Calculated properties

CH$_3$CH$_2$CH$_3$(ads) on Ru(10$\bar{1}$1) by r2SCAN+rVV10//rev-vdW-DF2 (remark: the same calculation in rev-vdW-DF2 missed its lab check) -> adsorption energy E$_{ads}$ (negative = bound) -0.61 eV, formation energy referenced to gas-phase CH$_4$ and H$_2$ 0.90 eV
HCl/(2×2)-O/Pt(111) with a quarter monolayer of fcc-site O, molecularly adsorbed at 0.94 per nm² by vdW-DF2 (remark: not checked against measurements; at best metastable, as a reacted form is lower in r2SCAN+rVV10) -> adsorption energy (negative if bound) -0.28 eV
Ti(NEt2)4 adsorbed on hydroxylated α-Al2O3(0001), with 15.3 bridging OH per nm², molecularly adsorbed at 0.73 per nm² by ωB97M-V//r2SCAN+rVV10 (remark: not checked against measurements) -> adsorption energy (negative if bound) -1.35 eV
atomic H adsorbed on 4H-SiC(000-1), with one H on each top C atom, adsorbate loading of 1.02 per nm² by ωB97M-V//r2SCAN+rVV10 (remark: not checked against measurements) -> adsorption energy (negative if bound) 0.03 eV, binding energy relative to ½ H$_2$ (negative = more stable than ½ H$_2$) 2.39 eV